* Ta6C3S (R-3m): r²SCAN+rVV10 spin polarisation of the current, negative for the minority spin 0.0 %
* Pt2Te3 (R-3m): DFT (r2SCAN) spin polarisation of the current, negative for the minority spin 0.0 %
* Fe2B7 (C2/m): DFT (r2SCAN) spin polarisation of the current, negative for the minority spin 49 %
* ordered Mg0.75Zn0.25Pt (P4/mmm): DFT (r2SCAN) spin polarisation of the current, negative for the minority spin 0.0 %